DFT results

Formula & System & Functional & Remark & Result \\
\hline
clean TiN(100) surface & reaction MoO2(acac)2 → C10H13MoO6* + H* (by C-H scission, on the surface's metal atoms; MoO2(acac)2 = bis(acetylacetonato)dioxomolybdenum), 1.78 nm² cell & r2SCAN+rVV10 & this method missed its lab check on barriers; crowded by its periodic images; the adsorbed molecule has a nearly broken bond & surface reaction barrier starting from the adsorbed state 1.20 eV \\
non-crystalline HfO$_2$ with 6.7 surface OH groups per square nanometer & reaction Ge2H6 → Ge2H5* + H* (with the H going to the surface's O), 1.19 nm² cell & optB88-vdW//r2SCAN+rVV10 & r2SCAN+rVV10 missed its lab check on barriers; one patch of a glass that a learned potential made; other bonds change too & surface reaction barrier starting from the adsorbed state 0.72 eV; transition-state energy relative to the separated reactants 0.03 eV \\
model SiOCH surface (methylated a-SiO$_2$, 2.8 Si-CH$_3$ and 1.4 OH per nm²) bearing O-WCl$_4$* formed from O-H* and WCl$_5$ with release of HCl & reaction WCl4* + H2 → WHCl3* + HCl, 1.45 nm² cell & rev-vdW-DF2//r2SCAN+rVV10 & not checked against measurements; one patch of a glass that a learned potential made; the reference surface relaxed to a lower form; the slab may have a lower form & surface reaction barrier starting from the adsorbed state 1.00 eV; transition-state energy relative to the separated reactants 0.98 eV; energy change of reaction from isolated reactants to adsorbed products 0.70 eV; ΔE, separated reactants → separated products 1.02 eV; energy required to desorb the gaseous product 0.32 eV \\
β-Si3N4(0001) with 6.0 Si-H and 6.0 NH per nm² & reaction N-H* + Ru(dmbd)(CO)3 → N-Ru(CO)3(dmbd·H)* (Ru(dmbd)(CO)3 = tricarbonyl(2,3-dimethylbutadiene)ruthenium), 1.50 nm² cell & ωB97M-V//r2SCAN+rVV10 & r2SCAN+rVV10 missed its lab check on barriers; a lower path may exist & surface reaction barrier starting from the adsorbed state 3.33 eV; transition-state energy relative to the separated reactants 2.62 eV \\